AgAl₆Cu (space group Fm3̄m, no. 225), manganese dopant on a copper site (Mn_Cu), substituted fraction x = 1/4; LDA (remark: doubtful); spin polarization around the Fermi energy: -3.63 %
PtCuAl6 (space group Pmmm), Zn substituting for Al (site 1 of 3), 1 in 24; PET-OMat-S (machine-learned potential); substitution energy: 0.12 eV
Cl₂IK (space group P6₃/mmc, no. 194); HSE; calculated VBM–CBM gap: 3.20 eV
Mg2HfTiN4 (space group P2/m), neutral Ti vacancy, 32-atom cell, from the pure elements; GGA-PBEsol (remark: doubtful); ΔE_f: 10.56 eV
HgPSb(112̄0) slab (space group P3m1, no. 156), 9.6 Å thick film; GGA-PBEsol; ionization potential: 4.25 eV
BrIO₂Y₂ (space group P4mm, no. 99), free-standing 2D crystal, layer number N = 1; r2SCAN+D3(BJ); electron affinity (EA): 2.48 eV
wadsleyite (Mg₂O₄Si) (space group Imma, no. 74), gallium dopant on a silicon site (Ga_Si), substituted fraction x = 1/4; r²SCAN; substitution energy: 5.15 eV
GeSc₂Te₄(001) slab (space group P1̄, no. 2), 19.2 Å thick film; HSE03+SOC; ionization potential: 5.12 eV